DFT results

outward diffusion of B at the Ni-terminated δ-Ni2Si(100) surface, b < a < c setting, B coverage 1.9 nm⁻², lowest-energy site ≤ 2.15 Å deep → lowest-energy surface site
functional: BEEF-vdW on rescaled rev-vdW-DF2 geometries
remark: not checked against measurements
E_a (overall, without ZPE): 1.23 eV